First-principles data

compound, space group, case, theory, remark, result
HfSiO4, "I4_1/amd, No. 141", complex of lanthanum substituting for hafnium and a silicon antisite on the hafnium site (La_Hf–Si_Hf), hybrid DFT (HSE06), the host may rearrange around La_Hf–Si_Hf(+1), μ_spin(q = +1) 2 μB
Zr3Ni2PdAl3, "P-62m, No. 189", "(10-10) slab, terminated by a half layer of ZrPdAl, with Al beneath", DFT (r2SCAN), -, averaged surface energy E_surf 2.13 J/m^2; isotropic part of the mean tensile surface stress 1.8 N/m
Ca2MnSbO6, "P2_1/m, No. 11", "calcium diffusion via vacancies, ion charge: 2, path: the easiest", r2SCAN+U on a learned potential's paths, -, activation energy for migration 2.48 eV
CuSnIrS4, "Imma, No. 74", "(100) slab, terminated by a half layer of Sn, with S beneath, from the bulk band edges", DFT (r2SCAN), -, CBM depth below vacuum 4.30 eV
c-In2O3, -, complex of nitrogen substituting for oxygen and zinc substituting for indium (N_O–Zn_In), hybrid DFT (HSE06), -, metastable (0/+) donor level above the valence band 2.46 eV; metastable (0/+) donor level below the conduction band 0.15 eV; metastable (-/0) acceptor level above the valence band 2.00 eV; metastable (-/0) acceptor level below the conduction band 0.60 eV
In3AlO6, R-3, interstitial O, r2SCAN with HSE06 band edges, further charges may be stable, (0/+) donor level above the valence band 1.04 eV; (0/+) donor level below the conduction band 2.29 eV; (2-/0) transition level above the valence band 3.04 eV; (2-/0) transition level below the conduction band 0.29 eV
BaSr2O3, "Immm, No. 71", strontium vacancy defect (Vac_Sr), r2SCAN with HSE06 band edges, further charges may be stable, (2-/-) double acceptor level above the valence band 0.89 eV; (2-/-) double acceptor level below the conduction band 3.04 eV
Pd5Se, "C2/m, No. 12", "(001) slab, terminated by a half layer of Se, with Pd beneath", DFT (r2SCAN), -, work function φ 4.97 eV
Sc3RuC4, "Immm, No. 71", "neutral scandium vacancy defect (Vac_Sc), Wyckoff 2a, (x, y, z) = (0, 0, 0), Sc-rich chemical potentials", DFT (r2SCAN), -, defect formation enthalpy ΔHf 4.24 eV
Ag2Cd3P10, "R3m, No. 160", "phosphorus vacancy defect (Vac_P), Wyckoff 9b, (x, y, z) = (0.18, 0.82, 0.24)", r2SCAN with HSE06 band edges, -, luminescence band width at 300 K for capture of a hole by the defect with charge 0 0.30 eV
Gd3NpO4Br4, "Amm2, No. 38", -, r2SCAN+rVV10, -, net magnetic moment μ 0.00 μ_B/atom
Tl3B3S10, "P-1, No. 2", "(011) slab, Tl-terminated, with Tl and TlS2 beneath, from the bulk band edges", DFT (r2SCAN), -, E_vac − E_VBM 5.12 eV
NbO-type WN, -, -, DFT (r2SCAN), -, density of states at the Fermi level with spin-orbit coupling 0.28 per eV per atom; cohesive energy Ec including the spin-orbit interaction 6.65 eV per atom
baddeleyite-type TiO2, P21/c, interstitial H, r2SCAN with HSE06 band edges, further charges may be stable, (0/+) donor level above the valence band 3.44 eV; (0/+) donor level below the conduction band 0.40 eV
LiTa3O8, P21/c, "(10-1) surface, ending in O over 2 O and O, from the bulk band edges", hybrid DFT (HSE06), -, E_vac − E_VBM 10.01 eV
KHg2F6, "C2/m, No. 12", -, r2SCAN+rVV10, -, heat of formation -1.78 eV per atom